DFT results

Q: What does HSE06 hybrid DFT give for S on O's site next to interstitial N in monoclinic HfO2 [P21/c] (remark: S_O–N_i(+3) can rearrange into a lower defect; S_O–N_i can rearrange into a lower defect; a level of S_O–N_i may be missing)?
A: The total magnetisation (charge state +3) is 0 Bohr magnetons.